Calculated properties

Calculations on the Zn-N pair (Zn_Al–N_O) in alpha-aluminum(III) oxide in R-3c (charge 0, spin 1, about C1 symmetry, nucleus: N with 3 Al at 1.90 to 2.23 Å and 1 Zn at 2.28 Å, part of the defect and with the most spin) with PBEsol on HSE06 geometries yield an isotropic ¹⁴N hyperfine coupling a of 13.7 MHz, an axial ¹⁴N hyperfine coupling b (A∥ = a + 2b) of -17.0 MHz, a quadrupole coupling eQVzz/h of ¹⁴N of -5.30 MHz and a net spin on the atom (in its Voronoi cell) of 1.361 electrons. With r2SCAN on HSE06 geometries, we obtain for the Ti-Mg pair (Ti_Al–Mg_Al) in wurtzite aluminium nitride (charge -1, spin 1/2, about Cs symmetry, nucleus: N with 3 Al at 1.87 Å and 1 Ti at 2.09 Å, 2.09 Å from the atom with the most spin) (remark: in a test radical the isotropic part was over 25% off the all-electron value) an isotropic ¹⁴N hyperfine coupling a of -1.48 MHz and an axial ¹⁴N hyperfine coupling b (A∥ = a + 2b) of 1.20 MHz. With DD-PBE0 on HSE06 geometries, we obtain for Fe on Ga's site next to Sn on Ga's site in wurtzite GaN in P63mc (charge 0, spin 2, about Cs symmetry, nucleus: N with 2 Ga at 1.92 Å, 1 Sn at 2.00 Å and 1 Fe at 2.10 Å, 2.1 Å from the atom with the most spin) an isotropic ¹⁴N hyperfine coupling a of 4.41 MHz, an axial ¹⁴N hyperfine coupling b (A∥ = a + 2b) of 0.62 MHz, a quadrupole coupling eQVzz/h of ¹⁴N of -1.63 MHz and a net spin on the atom (in its Voronoi cell) of 0.053 electrons. Calculations on the S-C pair (S_N–C_N) in boron nitride in F-43m (charge +1, spin 1/2, about Cs symmetry, nucleus: N with 4 B at 1.53 to 1.59 Å, 2.57 Å from the atom with the most spin, mean of 2 alike) with DD-PBE0 on HSE06 geometries yield an isotropic ¹⁴N hyperfine coupling a of 3.19 MHz, an axial ¹⁴N hyperfine coupling b (A∥ = a + 2b) of 1.66 MHz and a net spin on the atom (in its Voronoi cell) of 0.025 electrons.